[RPBE ΔSCF on r2SCAN+rVV10 geometries] bare Cu(111), surface Cu atom (bonded to 9 Cu, and to As of the adsorbate; level with the adsorbate-free surface's top heavy atom; one of 3 alike) beside reacted AsCl3 (split into As (on Cu) and 3 × Cl (on Cu)), coverage 1.14 per nm² (remark: its lab check passed, but had no case like this; other products may be lower): Fermi-referenced Cu 2p3/2 XPS binding energy calibrated to a single measured peak = 932.93 eV, XPS chemical shift of Cu 2p3/2 from the substrate component = 0.12 eV